DFT results

## amorphous gallium-zinc oxide (5:1 Ga:Zn), O atom (bonded to 2 Ga and 1 Zn; 3.86 Å from the defect) at an O vacancy holding one H (charge -1; as H on metal; the missing O was bonded to 3 Ga; nearest metals Ga at 1.8 Å, Ga at 1.8 Å, Ga at 1.9 Å, Zn at 3.6 Å and Ga at 3.6 Å)
DFT (r2SCAN) results
remark: not checked against measurements; a learned potential made the glass; metals trap two of the electrons; without the cell's charged background, about 0.2 eV higher per unit of positive charge; with the core hole its sign may differ
O 1s BE shift (initial state only) vs. mean O BE of the defect-free film: 0.01 eV
initial-state O 1s core-level binding energy shift relative to the same atom in the defect-free structure: -0.09 eV